First-principles data

α-cristobalite SiO$_2$(101) surface with 4.9 single silanol groups per nm², band of the Si-O stretch of OH bonded to Si (mixed with the bend of OH bonded to Si; motion of the slab's own bonds; the lower in wavenumber of 2 such; one mode per cell) at the reacting site after the step O-SiMe3* + SiH2Cl2 → O-SiH2Cl* + SiMe3Cl (earlier: SiMe3(NMe2) binds at O-H and loses NMe2 as HNMe2), in-plane cell area of 1.6 nm²
functional: PBEsol
remark: the product may have lower forms
mean length of the stretching bonds: 1.637 Å

MoP [P-6m2], dissolved Au, rich limits set by the pure elements or spontaneous vacancies, ignoring other compounds
functional: PBEsol on r2SCAN geometries
remark: not checked against measurements
equilibrium activation energy of diffusion as an interstitial, from its most stable site (Mo-rich): 6.27 eV
equilibrium activation energy of diffusion as an interstitial, from its most stable site (P-rich): 6.25 eV

a proton bound to O at the head-to-tail 90° domain wall on (011) in polar orthorhombic (Pca21) Hf0.5Zr0.5O2, a twin that exchanges b and c, by the operation (a,c,b), cations ordered in planes that alternate along a, charge +1, defect at (0.25, 0.75, 0.75) of the non-polar parent's cell, 3-fold O site, one defect per 75 Å² of wall, wall moving with oxygen staying in its cation tetrahedron
functional: PBEsol on r2SCAN+rVV10 geometries
remark: not checked against measurements; the periodic cell distorts the wall's potential step; the wall slides freely from some places; uncorrected for its images' field, which can attract the wall
highest overall climb for the wall to pass the defect (easier direction): 0.368 eV
highest overall climb for the wall to pass the defect (harder direction): 0.608 eV

clean Ta(110), F atom (bonded to C; one of 6 alike) of intact adsorbed hexafluoroacetylacetone (enol), coverage 0.81 × 10¹⁴ cm⁻²
functional: RPBE ΔSCF on r2SCAN+rVV10 geometries
remark: not checked against measurements
core-level F 1s binding-energy shift (relative to F bonded to C in gaseous Hhfac, a mean over 6 such atoms, after adding the adsorbate-free surface's work function): -1.95 eV

dangling bond of Ge3≡Ge• type near the Ge(001)/GeO$_2$ interface (model 2), 0.2 Å into the Ge from interface 2, total charge 0, reaction: Ge• + H2 → Ge-H + H
functional: r2SCAN
remark: one path at one site in one model; not checked against measurements
reaction energy from separated reactants to separated products: 1.64 eV

C [Fd-3m], interstitial Zn
functional: HSE06
distance from the Zn atom to its nearest neighbour, C (charge +2): 1.73 Å
distance from the Zn atom to its nearest neighbour, C (charge 0): 1.71 Å
distance from the Zn atom to its nearest neighbour, C (charge -1): 1.75 Å
distance from the Zn atom to its nearest neighbour, C (charge -2): 1.76 Å

zirconium silicate [I4$_1$/amd], fluorine in an interstitial position (F$_{i}$)
functional: HSE06
remark: a lower state may be missing; a further charge may be stable; this method missed its lab check
lowest stable charge: -1 e

gaseous AlCpMe2, name: (cyclopentadienyl)dimethylaluminium
functional: binary-encounter-Bethe (BEB) theory on G0W0 levels//ωB97X-D3(BJ)
remark: not checked against measurements
total electron-impact ionization cross section at 10 eV: 0.429 Å²
total electron-impact ionization cross section at 12 eV: 1.50 Å²
total electron-impact ionization cross section at 15 eV: 3.98 Å²
total electron-impact ionization cross section at 20 eV: 8.97 Å²
total electron-impact ionization cross section at 30 eV: 15.9 Å²
total electron-impact ionization cross section at 50 eV: 21.1 Å²